monoclinic Al$_3$Sc$_2$YN$_6$ (C2/m, monoclinic) by LDA (remark: doubtful: it includes the strain energy of another functional's geometry) -> energy of formation -1.74 eV per atom
rhombohedral ScCuPCl (R3m, rhombohedral) by r2SCAN+D3(BJ)-ATM (remark: doubtful: it includes the strain energy of another functional's geometry) -> energy of formation -0.88 eV per atom
Hg4SeSTe2 (P4/mmm) by LDA -> energy of formation -0.12 eV per atom
trigonal Sn$_3$Co$_7$Pd$_2$ (P3m1, trigonal) by PET-OMat-S (machine-learned potential) -> energy of formation 0.02 eV per atom
monoclinic AlGa$_5$P$_5$As (Cm, monoclinic) by MACE-MPA-0 (machine-learned potential) -> energy of formation -0.28 eV per atom
HoCo9Si2 (I41/amd) by PBE -> energy of formation -0.32 eV per atom
tetragonal Al$_4$Ni$_3$Pt (P4/mmm, tetragonal) by PET-OMat-S (machine-learned potential) -> energy of formation -0.72 eV per atom
GdNbO4 (I41/amd) by PBEsol -> energy of formation -3.15 eV per atom